When a neutral Se-on-Mo antisite (site 1 of 3) in NbMo3S4Se4 (Pmm2) (24-atom cell, from the pure elements) is calculated with HSE06+D3(BJ) (remark: doubtful: it includes the strain energy of another functional's geometry), the E_form is 5.66 eV.
When a sheet of SiTe (Cmc21) (1 layer) is calculated with optPBE-vdW, the formation energy is 0.09 eV per atom.
When a (110)-oriented tetragonal VGeO₄ surface (I4₁md) (4.4 Å film) is calculated with mBEEF (remark: doubtful: it includes the strain energy of another functional's geometry), the γ_surf is 0.96 J m⁻².
When a (010)-oriented triclinic Pb₂CdS₂Se surface (P1) (8.4 Å film) is calculated with optB88-vdW (remark: doubtful: it includes the strain energy of another functional's geometry), the γ_surf is 0.47 J m⁻².
We ran HSE06 on a (112̄0)-oriented rhombohedral CaPdCuGa surface (R3m) (8.6 Å film) and found that its WF is 3.82 eV.
When a (100)-oriented orthorhombic V₅Ge surface (Cmmm) (4.1 Å film) is calculated with BLYP (remark: doubtful: it includes the strain energy of another functional's geometry), the γ_surf is 1.76 J m⁻².
When a sheet of Hf3ZrTiSe10 (Cm) (2 layers) is calculated with LDA, the E_vac − E_CBM is 5.53 eV.
When Mg2Cd3Se3Te2 (R3m) is calculated with PBEsol, the V/N is 29.8 A^3/atom.
When tetragonal Ba₂CdH₆ (I4/mmm) is calculated with AM05, the theoretical largest energy gap near the Fermi level is 1.175 eV and the theoretical E_LUMO − E_HOMO is 1.175 eV.
When a F dopant on a S site (F(S)) (next to 4 Zn) in orthorhombic CdZn₄S₂Se₃ (Imm2) (1 in 6) is calculated with r2SCAN, the theoretical largest energy gap near the Fermi level is 0.675 eV and the theoretical E_LUMO − E_HOMO is 0.102 eV.
When the (11-20) surface of YNi2In (R-3m) (4.4 Å film) is calculated with PBEsol+DMFT, the theoretical bandgap is 0.00 eV.
We ran r2SCAN on a (100)-oriented tetragonal Li₃NbO₄ surface (I4/mmm) (4.1 Å film) and found that its γ_surf is 0.50 J m⁻².
When a (110)-oriented orthorhombic Ba₂CdP₂ surface (Cmc2₁) (12.9 Å film) is calculated with HSE06, the E_vac − E_CBM is 1.53 eV.
We ran PBEsol on orthorhombic Ba₂Mg₄In₃Ga (C222) and found that its DOS near E_F (about ±0.4 eV) is 0.639 states/eV per atom.
We ran LDA on a (112̄0)-oriented rhombohedral Cr₂ZnC surface (R3̄m) (8.4 Å film) and found that its WF is 3.92 eV.
When WMoO6 (Pm) is calculated with rev-vdW-DF2 (remark: doubtful), the hole eff. mass (directional harmonic avg.) is 1.772 m0.
We ran PET-OMat-S (machine-learned potential) on orthorhombic TiTaMo₄ (Cmmm) and found that its wavenumber of the lowest-lying optical phonon at the Brillouin zone centre (negative if imaginary) is 147.4 cm^-1.
When a (101)-oriented tetragonal Ba₅Mg₄Ga surface (P4/mmm) (8.1 Å film) is calculated with r2SCAN (remark: doubtful), the DOS near E_F (about ±0.2 eV) is 1.116 states/eV per atom.
We ran r2SCAN on a (001)-oriented tetragonal Li₂Cu₂TiS₄ surface (I4̄2m) (16.8 Å film) and found that its IP is 3.92 eV.
When a Bi dopant on a Cd site (Bi(Cd)) in chalcopyrite CdGeAs₂ (1 in 8) is calculated with HSE06 (remark: doubtful: it includes the strain energy of another functional's geometry), the substitution energy E_sub is 2.23 eV.
When undoped Cu2ZnSiSe4 (orthorhombic, wurtzite-derived, Pmn21) is measured, the band gap is 2.2 eV. We ran HSE03 on a Sb dopant on a Zn site (Sb(Zn)) in orthorhombic Cu₂ZnSiSe₄ (1 in 4) and found that its theoretical largest energy gap near the Fermi level is 0.637 eV, its theoretical E_LUMO − E_HOMO is 0.637 eV, its net spin magnetisation per cell is 1 Bohr magnetons and its maximum site-projected spin moment is 0.347 Bohr magnetons.
We ran vdW-DF3-opt2 on a (112̄0)-oriented rhombohedral Ba₂SeTe surface (R3̄m) (19.0 Å film) (remark: doubtful: it includes the strain energy of another functional's geometry) and found that its γ_surf is 0.67 J m⁻².
When Al4P3As (Pmm2) is calculated with DD-r2SCANH, the theoretical largest energy gap near the Fermi level is 2.303 eV and the theoretical E_LUMO − E_HOMO is 2.303 eV.
When a neutral vacant C site (Va(C)) (site 3 of 3) in monoclinic Hf₇TiC₈ (C2/m) (32-atom cell, from the pure elements) is calculated with HSE06 (remark: doubtful: it includes the strain energy of another functional's geometry), the E_form is 1.28 eV.